{"formula": "ordered Sc₀.₁₂₅Al₀.₈₇₅N", "sg": "Cm", "case": "Coᵢ center, an ordered alloy", "xc": "r2SCAN with HSE06 band edges", "remark": "a lower state may be missing; less sure for a partly filled d or f shell; the host's gap may be too narrow", "E(2+/1+) - E_VBM [eV]": 2.15, "E_CBM - E(2+/1+) [eV]": 3.20, "E(1+/0) - E_VBM [eV]": 3.67, "donor ionization energy (1+/0) [eV]": 1.68, "acceptor ionization energy (0/1−) [eV]": 4.31, "E_CBM - E(0/1−) [eV]": 1.04}